According to rev-vdW-DF2, Sb substituting for Se in Hf2TaS4Se2 (P-1) (1 in 8) (remark: doubtful: it includes the strain energy of another functional's geometry) has a substitution energy E_sub of 2.5 eV.

According to r²SCAN+rVV10, V_Si× (site 2 of 2) in LuSi2NbO8 (I-4) (48-atom cell, from the pure elements) has an E_f of 14.1 eV.

At the PET-OMat-S (machine-learned potential) level, a neutral Ti vacancy (site 1 of 2) in Ti2Ta2CoAl7 (Imm2) (24-atom cell, from the pure elements) shows an E_f of 2.1 eV.

According to DFT-PBEsol, Li_Pt (next to 10 Pt and 2 V) in VPt8 (I4/mmm) (1 in 24) has a N(E) within ~0.4 eV of E_F of 0.892 states/eV per atom.

At the r²SCAN+rVV10+SOC level, GaAl2N3 (Cc) (remark: doubtful: it includes the strain energy of another functional's geometry) shows a formation enthalpy of -1.3 eV/atom.

At the DFT-r2SCAN level, Ni_Pt in TaPtCuZn (F-43m) (1 in 8) shows an a-axis lattice constant of 6.140 Å, a mean distance between the dopant and its 8 nearest neighbours of 2.576 Å and a volumetric strain based on volume per atom of -1.256 %.

According to DFT-PBEsol, Ta_Y (12-fold site) in Y4RuIr (C2/c) (1 in 16) has a N(E) within ~0.4 eV of E_F of 0.838 states/eV per atom.

According to HISS, Fe3Al(100) (I4/mmm) (10.0 Å film) (remark: doubtful: the run may have ended in a false, metastable or unconverged electronic or spin state) has a WF of 4.6 eV.

At the vdW-DF2 level, V_Ra× in Ra2ZnBi2 (C2/c) (30-atom cell, from the pure elements) (remark: doubtful: it includes the strain energy of another functional's geometry) shows an E_f of 2.5 eV.

At the DFT-HSE06 level, a neutral Ga vacancy in CsGaBiH (P3m1) (36-atom cell) shows a computed ε(lowest unoccupied) − ε(highest occupied) of 0.000 eV.

According to DFT-HSE06, P_As× (site 4 of 4) in Al4B3P3As4 (R3m) (56-atom cell, from the pure elements) (remark: doubtful: it includes the strain energy of another functional's geometry) has an E_f of -0.6 eV.

At the DFT-r2SCAN level, YVN2 (P63/mmc) shows a formation enthalpy of -1.4 eV/atom.